* Cu2MnGeO4 (space group Pmn2_1, #31): r2SCAN+U maximum on-site magnetic moment 4.06 Bohr magnetons, magnetisation μ0M 0.00 T, energy advantage of parallel spin alignment over the best alternative arrangement -1 meV per magnetic atom
* BiRuO4 (space group Pna2_1, #33): r2SCAN+rVV10 maximum on-site magnetic moment 1.34 Bohr magnetons, magnetisation μ0M 0.00 T, energy advantage of parallel spin alignment over the best alternative arrangement -181 meV per magnetic atom